DFT results

Q: What does r2SCAN give for the V_GaH_2 complex near the Al2SiO5/GaN(0001) interface (3.5 Å deep in GaN, interface 1, Ga-face (0001) GaN/Al2SiO5) (remark: one site in one model; the defect moves or rebonds away from this site; includes a wider rearrangement of the stack; an unsure charge correction; not checked against measurements)?
A: The binding energy (positive if bound) relative to 2 separate atoms of interstitial H 5.1 Å into the GaN (Fermi level at the VBM of GaN) is 2.73 eV.